Q: What does PBEsol give for the neutral H interstitial in hafnium nickel silicide Hf2NiSi2 [C2/m, No. 12] (supercell size: 30 atoms, reference: pure elements)?
A: The E_form is -0.48 eV.